Simulation summary

Within r²SCAN+rVV10, TlAuCl4 in C2/c is found to have a Pugh ratio (K/G) of 3.11, a longitudinal sound velocity v_L of 2.22 km/s, a transverse acoustic velocity of 1.05 km/s, a Debye velocity of 1.18 km/s, a θ_Debye of 117 K and a minimum lattice thermal conductivity of 0.27 W/m-K.

Within r²SCAN+rVV10, C32H30Cu2N6O6 in P-1 is found to have a K_0 of 14 GPa.

C20H24N4O6 in P-1 was studied in r²SCAN+rVV10, where its electron m* at 2° relative to [1−10] equals 7.8 mₑ.

Ba2Al3Si2 in C2/m was studied in r2SCAN, where its imaginary dielectric function ε_2 (interband only) at 3 eV equals 17 and its imaginary dielectric function ε_2 (interband only) at 5 eV equals 6.3.

Within r2SCAN, Zr4PtAl in I422 is found to have a reflectivity for light of wavelength 450 nm of 55 %, a reflectivity for light of wavelength 550 nm of 56 %, a reflectivity for light of wavelength 633 nm of 61 % and a reflectivity for light of wavelength 650 nm of 62 %.

CaIr2Ge4 in Pnma was studied in r2SCAN, where its calculated energy band gap equals 0.00 eV.

Within r²SCAN+rVV10, Ni2AsS2 in P63/mmc is found to have a principal component of the electric field gradient at the nickel site of 0.45 ×10²¹ V/m², an EFG asymmetry parameter η at the Ni site of 0.00, a Ni NQCC (absolute value) of 1.78 MHz, a highest NQR transition frequency for Ni of 0.888 MHz, a principal component of the electric field gradient at the arsenic site of 11.5 ×10²¹ V/m² and an EFG asymmetry parameter η at the As site of 0.00.

Within r2SCAN, W2PdPt3 in Pmm2 (remark: metallic, and in good metals electrons carry most of the heat) is found to have a Pugh ratio (K/G) of 2.16, a longitudinal sound velocity v_L of 5.02 km/s, a transverse acoustic velocity of 2.69 km/s, a Debye velocity of 3.00 km/s, a θ_Debye of 362 K and a minimum lattice thermal conductivity of 0.95 W/m-K.

Within HSE06, C2H7O8P2Yb in P-1 is found to have a calculated min. direct gap of 4.18 eV.

Nb6RhPd in Pm-3 was studied in r2SCAN, where its volume-specific absorption cross-section σ_abs/V of a small sphere in H₂O (400–700 nm) equals 9.6 μm²/μm³ and its volume-specific absorption cross-section σ_abs/V of a small sphere in H₂O (700–1350 nm) equals 2.7 μm²/μm³.

Zr2NiCu in Pm was studied in r2SCAN, where its nickel site moment equals 0.05 μB.

BaAu6Si2 in P4/mmm was studied in r2SCAN, where its mean Bader effective charge Q_B of Ba equals 1.33 e, its mean Bader effective charge Q_B of Au equals -0.35 e and its mean Bader effective charge Q_B of Si equals 0.40 e.